Calculated properties

| crystal | space group | case | functional | remark | surface formation energy [J/m^2] |
|---|---|---|---|---|---|
| Al1 In4 P2 Sb3(100) | C2 | d_slab = 4.9 Å | PBEsol+D3 | doubtful: it includes the strain energy of another functional's geometry | 0.87 |